Compound & Symmetry & Case & Functional & Remark & Result \\
\hline
La$_2$O$_5$Te$_2$Zr$_2$ & #139 & external pressure of 3 GPa & HSE06 & - & lattice constant a 4.087 Å; lattice constant c 25.88 Å; density 6.110 g/cm³; mean distance to the nearest neighbour 2.336 Å; shortest distance from Zr to its first shell of neighbours 1.929 Å; longest distance from Zr to its first shell of neighbours 2.101 Å \\
ordered K$_{0.5}$Rb$_{0.5}$TlO & #8 & - & BLYP & - & theoretical smallest direct gap 1.763 eV \\
In$_4$N$_3$Sb & #160 & - & HSE06 & - & density of states within about 0.2 eV of the Fermi level 0.155 states/eV per atom \\
AgLiMgSe$_3$SiTe & #1 & - & r2SCAN & - & mean electron effective mass 0.24 electron masses \\
NbRuTiW & #47 & - & r2SCAN & - & theoretical band gap 0.00 eV \\
ordered Zn$_{0.5}$Hg$_{0.5}$TiO$_3$ & #146 & - & r2SCAN & doubtful & mean electron effective mass 1.75 electron masses \\
Al$_6$CoPt$_4$Rh & #139 & - & BEEF-vdW & - & volume 14.3 Å³ per atom \\
ordered Mg$_{0.5}$Hg$_{0.5}$SnSe$_2$ & #10 & - & TASK & - & density of states within about 0.2 eV of the Fermi level 0.184 states/eV per atom \\
MgGa2SiN4 & I-42m & - & r2SCAN+D3(BJ)-ATM & without LO-TO splitting & highest zone-center phonon frequency 814 cm⁻¹ \\
La2CuNi2 & Immm & - & PBEsol & - & longitudinal speed of sound in a polycrystal 3.707 km/s; transverse speed of sound in a polycrystal 1.557 km/s; elastic Debye temperature 197.0 K \\
FHO & #19 & external pressure of 3 GPa & rVV10 & - & lowest optical phonon at the zone centre (negative if imaginary) 98.36 cm⁻¹ \\
PbSe$_2$Sn & #123 & - & BEEF-vdW & - & volume 29.9 Å³ per atom \\
AlOPZn & #29 & - & AK13 & - & mean electronic relative permittivity 5.570; long-wavelength refractive index (mean over directions) 2.360 \\
Pb$_5$SiSn$_2$ & #156 & - & r2SCAN & - & density 7.284 g/cm³; mean distance to the nearest neighbour 2.841 Å; lattice constant a 4.676 Å; lattice constant c 15.67 Å; mean distance from the Pb site to its 4 nearest neighbours 2.932 Å \\
CuNSr & #131 & - & MACE-MPA-0 (machine-learned potential) & - & formation energy -0.47 eV per atom \\
Sb$_2$Si$_2$TaV & #99 & - & LAK & - & density of states within about 0.4 eV of the Fermi level 0.217 states/eV per atom \\